| Compound | Space group | Functional | ρ<sub>calc</sub> [g/cm^3] | Energy relative to competing phases [meV per atom] | Atomization energy per atom [eV per atom] | DOS(E<sub>F</sub>) [per eV per atom] |
|---|---|---|---|---|---|---|
| Y<sub>2</sub>FeIr<sub>3</sub> | P6<sub>3</sub>/mmc, no. 194 | DFT-r2SCAN | 12.78 | 28 | 6.46 | 0.60 |